First-principles data

Compound & Space group & Case & Functional & Largest eigenvalue of κ$_{lat}$ (r2SCAN, phonon BTE, T = 400 K) [W/mK] & Direction-averaged phonon thermal conductivity of the isotopically pure crystal at 400 K from the Boltzmann transport equation with r2SCAN [W/mK] & Relative weight of four-phonon processes in the scattering of heat-conducting phonons at 400 K (r2SCAN Boltzmann transport) [%] & Λ at κ$_{cum}$/κ$_{L}$ = 0.5 (r2SCAN phonon BTE, 400 K) [nm] & κ$_{lat}$ along the a axis at 400 K from the phonon Boltzmann equation in r2SCAN [W/mK] & b-axis κ$_{l}$ at T = 400 K obtained by solving the BTE with the r²SCAN functional [W/mK] \\
\hline
Ba$_{5}$SrTe$_{2}$O$_{12}$ & I4$_{1}$/a, #88 & temperature: 400 & r²SCAN+rVV10 & 0.70 & 0.66 & 21.4 & 2.4 & 0.70 & 0.70 \\
mercury cadmium zinc selenide (HgCd$_{2}$ZnSe$_{4}$) & I$\bar{4}$2m, #121 & temperature: 400 & r²SCAN+rVV10 & 1.00 & 0.99 & 39.9 & 13.5 & 0.98 & 0.98 \\